compound  space group  system  theory  calculated bandgap energy [eV]
IrSnSe  P21/c  (010) surface, 9.5 Å film  r²SCAN  0.00
Pd7InSb2  I4/mmm  -  optB88-vdW  0.00